Computed values

r²SCAN+rVV10 predicts that a single Rh adatom on Mg(0001) has a distance to the nearest Mg atom (at its lowest site) of 2.42 Å, a height above the clean surface's outermost atom (at its lowest site) of 1.41 Å and a magnitude of its Hirshfeld spin moment (at its lowest site) of 0.00 μB.